Simulation summary

Formula & Symmetry & Case & Theory & Enthalpy relative to the C2/m structure [meV/atom] \\
\hline
elemental selenium & P3$_{1}$21, #152 & at 4.5 GPa & LDA & -43.51 \\